triclinic Mg4Sc5In3S16 (magnesium scandium indium sulfide) [P1] by r²SCAN+rVV10 -> total magnetic moment per atom 0.00 Bohr magnetons per atom